First-principles data

HSE06+SOC predicts that triclinic AuCu₃S₂ (space group P1) has an intrinsic electrical conductivity divided by the relaxation time at 600 K of 8.6e-05 ×10¹⁸ per Ω m s and an intrinsic electrical conductivity divided by the relaxation time at 900 K of 0.0060 ×10¹⁸ per Ω m s.
r2SCAN meta-GGA predicts that CdO (space group F-43m) (at 300 K) has a frequency at 50% cumulative lattice thermal conductivity for 100 nm grains of 64 1/cm and a frequency at 90% cumulative lattice thermal conductivity for 100 nm grains of 152 1/cm.